First-principles data

- Rh_6 on clean Ta-terminated θ-TaN(0001), lowest-energy isomer identified, without surface reaction: r2SCAN+rVV10 (remark: this method missed its lab check; a larger cell may hold a lower, longer shape; the program warned about an electronic state; the slab's magnetism may be an artefact) binding energy per atom relative to isolated adatoms (positive = bound) -0.05 eV, E_(N−1) + E$_{1}$ − E$_{N}$ (adsorbed clusters and isolated adatom) -0.13 eV, energy per atom above the bulk-metal reference -0.91 eV, cohesive energy per atom of the adsorbed cluster, including its bonding to the surface, vs. free atoms (positive = bound) 6.70 eV, dissociation energy into adsorbed 4-atom and 2-atom clusters 0.01 eV, dissociation energy into adsorbed 3-atom and 3-atom clusters -0.07 eV
- Pd_4 on clean α-Al$_{2}$O$_{3}$(0001), lowest-energy isomer identified, without surface reaction: DFT-PBEsol (remark: the same calculation in r2SCAN+rVV10 missed its lab check; the flat form isn't level) binding energy per atom relative to isolated adatoms (positive = bound) 1.08 eV, E_(N−1) + E$_{1}$ − E$_{N}$ (adsorbed clusters and isolated adatom) 2.12 eV, energy per atom above the bulk-metal reference 1.66 eV, cohesive energy per atom of the adsorbed cluster, including its bonding to the surface, vs. free atoms (positive = bound) 2.78 eV, dissociation energy into adsorbed 2-atom and 2-atom clusters 2.61 eV